{"formula": "trigonal ordered HfS1.2Se0.8", "sg": "P-3m1, no. 164", "case": "P-3m1 configuration, 10% heteroatomic pairs", "xc": "DFT (LDA)", "remark": "doubtful: it includes the strain energy of another functional's geometry", "energy relative to the P3m1 ordering [meV atom⁻¹]": 2.164}